Calculated properties

Zn₂NCl (space group Pna2₁)
functional: HSE06 with spin-orbit coupling where it matters, at 300 K
density-of-states mass of the holes in HSE06: 3.29 mₑ

Y₂C(0001) [R-3m]/InSe(0001) [P6₃/mmc] interface
functional: r²SCAN+rVV10
remark: this method failed a lab check: work of separation
work of separation: 1.94 J/m²